Computed values

- SiC (R3m), neutral Si-on-C antisite, under +2% of biaxial strain in the (111) plane, 54-atom cell, C-rich: rSCAN (remark: doubtful: it includes the strain energy of another functional's geometry) energy of formation 4.41 eV
- tetragonal W4Mo3 (#139), (001) surface plane, 11.0 Å film: DFT-LDA E_vac − EF 3.85 eV
- orthorhombic RuNiGeSi (#31), (010) surface plane, 11.0 Å film: DFT (r2SCAN) avg. NN distance rNN 2.354 Å, distance between the top and bottom atomic planes of the slab 9.997 Å, separation of the closest pair of atoms 2.317 Å
- monoclinic molybdenum ditelluride (MoTe2) (#11), bismuth atom occupying a tellurium lattice site (BiTe) (site 2 of 4), 6.25% Bi: r2SCAN+D3(BJ) a 6.347 Å, b-axis lattice constant 3.498 Å, cell parameter along the c axis 13.73 Å, average distance from the dopant site to its 3 nearest neighbors 2.831 Å, relative variation of the volume per atom -1.126 %
- 4H-tin diselenide (#186), two-dimensional crystal, 5 layers: r2SCAN+D3(BJ) (remark: doubtful) IP 6.08 eV
- orthorhombic HfSnO4 (#65): DFT (PBEsol) (remark: doubtful: it includes the strain energy of another functional's geometry) E_f -2.69 eV per atom
- Hf4S3TeSe4, two-dimensional crystal: SevenNet-l3i5 (machine-learned potential) E_mix (reference: Hf4S3Se5 and Hf4S3Te5 sheets of the same type) -3.080 meV/atom
- rhombohedral GST124 (GeSb2Te4) (#166), (0001) surface plane, 12.9 Å film: DFT (PBE) conduction band minimum below the vacuum level 3.87 eV
- trigonal Hg3Zn3Te2SSe3 (#157): hybrid DFT (HSE06) (remark: doubtful: it includes the strain energy of another functional's geometry) E_mix (ref. HgZnSSe and HgZnTeSe, both P3m1) 0.301 meV/atom
- Ni3IrGe2Si2 (I4mm), (100) surface, 4.6 Å film: DFT (PBE) avg. NN distance rNN 2.367 Å, distance between the top and bottom atomic planes of the slab 2.495 Å, separation of the closest pair of atoms 2.318 Å
- Ga2AlPSb2 (P3m1): DFT (PBEsol) DOS within ~0.4 eV of EF 0.061 states/eV per atom
- TaMoSe2Te2 (P3m1), Br substituting for Te (next to 3 Ta), 1 in 8: r2SCAN+D3(BJ) substitutional energy -1.33 eV
- orthorhombic Fe2PtNi (#47), (110) surface plane, 8.5 Å film: DFT-LDA (remark: doubtful: it includes the strain energy of another functional's geometry) surface energy 2.41 J/m^2
- trigonal AlBNP (#156), neutral hydrogen interstitial (H_i), 36-atom cell: DFT-LDA (remark: doubtful: the moment doesn't fit the electron count, so bands are partly filled on this k-mesh) total spin moment ms of the cell 0.514 μB, maximum site-projected spin moment 0.019 μB
- Bi2Te3 (R-3m), sheet, 3 layers: PBE+D3(BJ) cleaving energy 0.45 J/m^2
- tetragonal zirconium dioxide (ZrO2) (#137), (100) surface plane, 5.4 Å film: HSE06@PBE conduction band minimum below the vacuum level 1.45 eV; vs experiment: ZrO2 (phase not stated): electron affinity 2.5 eV
- hexagonal Si3As3N (#176), (0001) surface plane, 5.7 Å film: PBEsol+D3(BJ) IP 5.30 eV
- cubic NaAg2 (#227), neutral nitrogen interstitial (N_i), 24-atom cell: LAK DOS within ~0.4 eV of EF 0.260 states/eV per atom
- InAl3As4 (R3m), Sn substituting for As (site 4 of 4), 25% Sn: DFT (PBEsol) (remark: doubtful) total spin moment ms of the cell 0.257 μB, maximum site-projected spin moment 0.061 μB
- monoclinic TaNO (#12), (100) surface plane, 6.2 Å film: DFT (PBEsol) IP 7.41 eV
- CoNiGeSi (P21): DFT (PBEsol) E_f -0.43 eV per atom
- trigonal GaAlNAs (#156), (11-20) surface plane, 7.1 Å film: DFT (PBEsol) IP 5.00 eV
- infinite-layer SrFeO2, phosphorus atom occupying an oxygen lattice site (PO), 25% P: revPBE DOS within ~0.4 eV of EF 0.495 states/eV per atom, spin polarization around the Fermi energy -31.32 %, total spin moment ms of the cell 5.776 μB, maximum site-projected spin moment 2.568 μB
- rhombohedral MgInAlO4 (#160), (11-20) surface plane, 5.0 Å film: PBE+D3(BJ) theoretical smallest direct gap 1.607 eV